Simulation summary

Q: What does LAK on r²SCAN geometries give for an O atom (bonded to 1 Ga and 2 Zn; 3.23 Å from the defect) at an O vacancy (charge +2; the missing O was bonded to 3 Ga; nearest metals Ga at 1.7 Å, Ga at 1.9 Å, Ga at 2.5 Å, Ga at 3.3 Å and Zn at 3.3 Å) in a-GaZnO (Ga:Zn = 2:1) (remark: such values missed their lab check; a learned potential made the glass; includes a lasting rearrangement of the glass; the sign means little, as η is near 1)?
A: The ¹⁷O quadrupole coupling C_Q (eQV_zz/h) is -3.04 MHz.

Task: estimate the LAK on r²SCAN geometries result for an O atom (bonded to 1 In and 2 Ga; 3.15 Å from the defect) at an O vacancy (charge +2; the missing O was bonded to 3 Ga; nearest metals Ga at 2.2 Å, Ga at 2.5 Å, Ga at 2.6 Å, Ga at 2.8 Å and Ga at 3.1 Å) in a-InGaO (In:Ga = 2:1) (remark: such values missed their lab check; a learned potential made the glass; the structure isn't a minimum in HSE06).
Answer: ¹⁷O quadrupole coupling C_Q (eQV_zz/h) 4.18 MHz

Q: What does LAK on r²SCAN geometries give for an O atom (bonded to 3 In and 1 Zn at 1.89 to 2.36 Å) in a-InZnO (In:Zn = 1:2) (defect-free, quenched sample 5) (remark: such values missed their lab check; a learned potential made the glass)?
A: The ¹⁷O quadrupole coupling C_Q (eQV_zz/h) is 1.19 MHz.

Q: What does LAK on r²SCAN geometries give for an O atom (bonded to 2 Ga and 1 Zn; 3.69 Å from the defect) at an O vacancy (charge +2; the missing O was bonded to 2 Ga and 1 Zn; nearest metals Ga at 2.0 Å, Zn at 2.1 Å, Zn at 2.7 Å, Ga at 3.2 Å and Ga at 3.2 Å) in amorphous mixed oxide of indium, gallium and zinc in the atomic proportions 2:3:1 (remark: such values missed their lab check; a learned potential made the glass; includes a lasting rearrangement of the glass)?
A: The ¹⁷O quadrupole coupling C_Q (eQV_zz/h) is 3.55 MHz.

Task: estimate the LAK on r²SCAN geometries result for an O atom (bonded to 2 In and 1 Zn at 1.89 to 2.15 Å) in a-InZnO (In:Zn = 5:1) (defect-free, quenched sample 7) (remark: such values missed their lab check; a learned potential made the glass).
Answer: ¹⁷O quadrupole coupling C_Q (eQV_zz/h) 5.11 MHz

Task: estimate the LAK on r²SCAN geometries result for an O atom (bonded to 1 Ga and 2 Zn; 3.96 Å from the defect) at an O vacancy holding one H (charge -1; as H on metal; the missing O was bonded to 3 Ga; nearest metals Ga at 1.6 Å, Ga at 1.7 Å, Ga at 2.1 Å, Ga at 3.2 Å and Ga at 3.6 Å) in a-GaZnO (Ga:Zn = 5:1) (remark: such values missed their lab check; a learned potential made the glass; metals trap two of the electrons).
Answer: ¹⁷O quadrupole coupling C_Q (eQV_zz/h) 4.53 MHz

Q: What does LAK on r²SCAN geometries give for an O atom (bonded to 3 In and 1 Zn; 3.02 Å from the defect) at an O vacancy (charge 0; the missing O was bonded to 1 In and 3 Zn; nearest metals Zn at 1.5 Å, In at 1.9 Å, Zn at 2.3 Å, Zn at 2.5 Å and Zn at 3.7 Å) in amorphous mixed oxide of indium, gallium and zinc in the atomic proportions 2:1:2 (remark: such values missed their lab check; a learned potential made the glass)?
A: The ¹⁷O quadrupole coupling C_Q (eQV_zz/h) is 1.06 MHz.

Task: estimate the HSE06 on r²SCAN geometries result for an O atom (bonded to 1 In and 2 Zn; 3.12 Å from the defect) at an O vacancy with one H 2.2 Å away (charge -1; as H on metal; the missing O was bonded to 3 Ga; the metals nearest to the vacant site are Ga at 1.6 Å, Ga at 1.6 Å, Ga at 2.5 Å, Ga at 3.2 Å and Ga at 3.3 Å) in amorphous mixed oxide of indium, gallium and zinc in the atomic proportions 1:3:2 (remark: such values missed their lab check; a learned potential made the glass; metals trap two of the electrons, and in HSE06 such forms are almost never as stable as charge +1).
Answer: ¹⁷O quadrupole coupling C_Q (eQV_zz/h) 3.75 MHz

Q: What does LAK on r²SCAN geometries give for an O atom (bonded to 2 In and 2 Zn; 2.66 Å from the defect) at an O vacancy holding two H (charge 0; as two H on metals; the missing O was bonded to 3 In and 1 Zn; nearest metals In at 2.0 Å, Zn at 2.3 Å, In at 2.5 Å, In at 2.5 Å and Zn at 2.6 Å) in amorphous mixed oxide of indium, gallium and zinc in the atomic proportions 2:1:3 (remark: such values missed their lab check; a learned potential made the glass)?
A: The ¹⁷O quadrupole coupling C_Q (eQV_zz/h) is 1.24 MHz.

Task: estimate the r²SCAN result for an O atom (bonded to 3 Ga; 2.90 Å from the defect) at interstitial H (charge +1; as a hydroxyl; nearest metals Ga at 2.4 Å, Ga at 2.4 Å, Ga at 2.8 Å, Ga at 3.0 Å and Ga at 3.3 Å) in amorphous Ga2O3 (remark: such values missed their lab check; a learned potential made the glass).
Answer: ¹⁷O quadrupole coupling C_Q (eQV_zz/h) 5.09 MHz and quadrupolar asymmetry parameter ηQ 0.65

Task: estimate the LAK on r²SCAN geometries result for an O atom (bonded to 3 In and 1 Ga; 2.64 Å from the defect) at interstitial H (charge -1; as H on metal; nearest metals Ga at 1.6 Å, Ga at 2.9 Å, In at 2.9 Å, In at 3.0 Å and Ga at 3.2 Å) in a-InGaO (In:Ga = 3:1) (remark: such values missed their lab check; a learned potential made the glass; usually not the lowest form at this charge).
Answer: ¹⁷O quadrupole coupling C_Q (eQV_zz/h) 1.42 MHz

Q: What does LAK on r²SCAN geometries give for an O atom (bonded to 1 In, 1 Ga and 2 Zn at 1.92 to 2.17 Å) in amorphous mixed oxide of indium, gallium and zinc in the atomic proportions 1:3:6 (defect-free, quenched sample 8) (remark: such values missed their lab check; a learned potential made the glass)?
A: The ¹⁷O quadrupole coupling C_Q (eQV_zz/h) is -1.92 MHz.

Task: estimate the HSE06 on r²SCAN geometries result for an O atom (bonded to 3 In; 3.61 Å from the defect) at two interstitial H from a split H2 (charge 0; as one H on metal and a hydroxyl; the metals nearest to either H are In at 1.9 Å, In at 2.1 Å, In at 2.6 Å, In at 2.6 Å and In at 3.1 Å) in amorphous In2O3 (remark: such values missed their lab check; a learned potential made the glass; includes a lasting rearrangement of the glass).
Answer: ¹⁷O quadrupole coupling C_Q (eQV_zz/h) 2.62 MHz

Q: What does r²SCAN give for an O atom (bonded to 2 In and 2 Ga; 3.10 Å from the defect) at an O vacancy (charge 0; the missing O was bonded to 1 In, 2 Ga and 1 Zn; nearest metals Ga at 1.5 Å, Zn at 1.8 Å, In at 2.3 Å, Ga at 2.8 Å and Zn at 3.1 Å) in amorphous mixed oxide of indium, gallium and zinc in the atomic proportions 1:4:1 (remark: such values missed their lab check; a learned potential made the glass)?
A: The ¹⁷O quadrupole coupling C_Q (eQV_zz/h) is -1.29 MHz and the quadrupolar asymmetry parameter ηQ is 0.47.

Q: What does LAK on r²SCAN geometries give for an O atom (bonded to 2 Ga at 1.81 to 1.86 Å) in a-InGaO (In:Ga = 1:2) (defect-free, quenched sample 8) (remark: such values missed their lab check; a learned potential made the glass)?
A: The ¹⁷O quadrupole coupling C_Q (eQV_zz/h) is 4.12 MHz.

Task: estimate the HSE06 on r²SCAN geometries result for an O atom (bonded to 1 Ga and 2 Zn; 3.10 Å from the defect) at interstitial H (charge -1; as H on metal; nearest metals Zn at 1.6 Å, Zn at 1.7 Å, Ga at 2.5 Å, Zn at 2.9 Å and Zn at 2.9 Å) in a-GaZnO (Ga:Zn = 1:2) (remark: such values missed their lab check; a learned potential made the glass; usually not the lowest form at this charge; includes a lasting rearrangement of the glass).
Answer: ¹⁷O quadrupole coupling C_Q (eQV_zz/h) 5.49 MHz